DFT results

When LuNaSSe (I41md, No. 109) (uniaxial strain ∥ [110]: +1.5%, transverse dimensions constant) is calculated with DFT-PBE, the mean nearest-neighbor separation is 2.736 angstrom, the distance from sulfur to the closest atom in its first coordination shell is 2.655 angstrom and the longest S bond length in the first coordination shell is 3.008 angstrom. We ran DFT-PBEsol on intermetallic AlCu (R-3m, No. 166) (constrained to the NiCu lattice) and found that its mean nearest-neighbor separation is 2.477 angstrom and its mean bond length between the Al site and its 12 nearest neighbours is 2.484 angstrom. We ran DFT-PBEsol on a 2D form of indium sulfide (InS) (under an in-plane biaxial strain of +1.5%) and found that its mean nearest-neighbor separation is 2.531 angstrom, its vertical distance between the top and bottom atoms is 5.093 angstrom, its distance from indium to the closest atom in its first coordination shell is 2.531 angstrom and its longest In bond length in the first coordination shell is 2.781 angstrom. When Ti2MoCN2 (Imm2, No. 44) (constrained to the Ti2HfCN2 lattice) is calculated with DFT-PBEsol, the mean nearest-neighbor separation is 2.136 angstrom and the mean bond length between the Mo site and its 6 nearest neighbours is 2.203 angstrom. We ran PBE+D3(BJ) on hafnium zirconium selenide (HfZrSe4) (C2/m, No. 12) (uniaxial strain ∥ [100]: -3%, transverse dimensions constant) and found that its mean nearest-neighbor separation is 2.662 angstrom, its distance from selenium to the closest atom in its first coordination shell is 2.657 angstrom and its longest Se bond length in the first coordination shell is 2.678 angstrom. We ran DFT-PBEsol on SiO2 (P1, No. 1) (+1% biaxial strain parallel to (001), zero out-of-plane strain) and found that its mean nearest-neighbor separation is 1.634 angstrom, its distance from silicon to the closest atom in its first coordination shell is 1.623 angstrom and its longest Si bond length in the first coordination shell is 1.655 angstrom. When strontium hafnium ruthenium oxide (Sr2HfRuO6) (I4/m, No. 87) (+2% biaxial strain parallel to (100), zero out-of-plane strain) is calculated with DFT-PBE, the mean nearest-neighbor separation is 2.166 angstrom, the distance from strontium to the closest atom in its first coordination shell is 2.696 angstrom and the longest Sr bond length in the first coordination shell is 3.122 angstrom. When silver lithium selenide (AgLiSe) (P4/mmm, No. 123) (constrained to the InLiSe lattice) is calculated with DFT-PBEsol, the mean nearest-neighbor separation is 2.638 angstrom and the mean bond length between the Ag site and its 2 nearest neighbours is 2.710 angstrom. We ran DFT-r2SCAN on osmium carbide (OsC2) (Pmmn, No. 59) (constrained to the OsB2 lattice) and found that its mean nearest-neighbor separation is 1.672 angstrom and its mean bond length between the C site and its 3 nearest neighbours is 1.917 angstrom. We ran DFT-PBEsol on yttrium indium gallium oxide (Y2InGaO6) (R3, No. 146) (strained +4.5% in shear between [1-100] and [0001]) and found that its mean nearest-neighbor separation is 2.071 angstrom, its distance from yttrium to the closest atom in its first coordination shell is 2.157 angstrom and its longest Y bond length in the first coordination shell is 2.397 angstrom. We ran DFT-PBEsol on zirconium hafnium nitride (ZrHfN2) (P4/mmm, No. 123) (constrained to the ZrTiN2 lattice) and found that its mean nearest-neighbor separation is 2.200 angstrom and its mean bond length between the Hf site and its 6 nearest neighbours is 2.204 angstrom. When In9Al2GaTe3Se9 (P31m, No. 157) (+2% biaxial strain parallel to (0001), zero out-of-plane strain) is calculated with PBE+D3(BJ), the mean nearest-neighbor separation is 2.674 angstrom, the distance from gallium to the closest atom in its first coordination shell is 2.641 angstrom and the longest Ga bond length in the first coordination shell is 2.719 angstrom. We ran DFT-PBE on BeZnO2 (P3m1) (+1.5% biaxial strain in the (0001) plane, other dimensions held) and found that its mean nearest-neighbor separation is 1.745 angstrom, its distance from beryllium to the closest atom in its first coordination shell is 1.601 angstrom and its longest Be bond length in the first coordination shell is 1.820 angstrom. We ran DFT-PBE on tungsten chromium oxide (W2CrO9) (Cmmm, No. 65) (constrained to the W2MoO9 lattice) and found that its mean nearest-neighbor separation is 1.897 angstrom and its mean bond length between the Cr site and its 6 nearest neighbours is 1.877 angstrom. We ran DFT-PBE on intermetallic Fe3Ni (Pm-3m, No. 221) (constrained to the Fe3Pd lattice) and found that its mean nearest-neighbor separation is 2.636 angstrom and its mean bond length between the Ni site and its 12 nearest neighbours is 2.636 angstrom. When In5AlP4As2 (Cm, No. 8) (constrained to the Ga5AlP4As2 lattice) is calculated with DFT-PBEsol, the mean nearest-neighbor separation is 2.352 angstrom and the mean bond length between the In site and its 4 nearest neighbours is 2.436 angstrom. When niobium oxide (NbO2) (C2/m, No. 12) (constrained to the VO2 lattice) is calculated with DFT-PBE, the mean nearest-neighbor separation is 1.859 angstrom and the average distance from the Nb site to the atoms in its nearest-neighbour shell is 1.979 angstrom. We ran DFT-PBE on AlTaO4 (Cmmm) (+3.6% shear strain between [100] and [001]) and found that its mean nearest-neighbor separation is 1.941 angstrom, its distance from tantalum to the closest atom in its first coordination shell is 1.986 angstrom and its longest Ta bond length in the first coordination shell is 2.001 angstrom. When a 2D form of WTiS3Se is calculated with DFT-PBEsol, the mean nearest-neighbor separation is 2.419 angstrom, the vertical distance between the top and bottom atoms is 3.231 angstrom, the lattice parameter a is 3.227 angstrom, the unit-cell parameter b is 5.673 angstrom and the mean bond length between the Ti site and its 6 nearest neighbours is 2.442 angstrom. We ran DFT-PBEsol on Pb2GeS3 (P-3m1, No. 164) (+2.4% biaxial strain parallel to (0001), zero out-of-plane strain) and found that its mean nearest-neighbor separation is 2.873 angstrom, its distance from germanium to the closest atom in its first coordination shell is 2.781 angstrom and its longest Ge bond length in the first coordination shell is 2.781 angstrom. We ran PBE+D3(BJ) on TaWS3Se (P3m1, No. 156) (+1% biaxial strain parallel to (0001), zero out-of-plane strain) and found that its mean nearest-neighbor separation is 2.465 angstrom, its distance from selenium to the closest atom in its first coordination shell is 2.547 angstrom and its longest Se bond length in the first coordination shell is 2.547 angstrom. When strontium lead titanium oxide (SrPbTi2O6) (Pmm2, No. 25) (uniaxial strain ∥ [010]: +3.6%, transverse dimensions constant) is calculated with DFT-PBE, the mean nearest-neighbor separation is 2.004 angstrom, the distance from titanium to the closest atom in its first coordination shell is 1.749 angstrom and the longest Ti bond length in the first coordination shell is 2.115 angstrom. We ran DFT-PBE on bismuth niobium telluride (BiNbTe5) (Pm, No. 6) (constrained to the TaNbTe5 lattice) and found that its mean nearest-neighbor separation is 2.782 angstrom and its mean bond length between the Bi site and its 6 nearest neighbours is 3.151 angstrom. We ran DFT-PBEsol on a 2D form of manganese bismuth sulfide (MnBi2S4) and found that its mean nearest-neighbor separation is 2.649 angstrom, its vertical distance between the top and bottom atoms is 9.515 angstrom, its lattice parameter a is 3.880 angstrom and its mean bond length between the S site and its 3 nearest neighbours is 2.643 angstrom.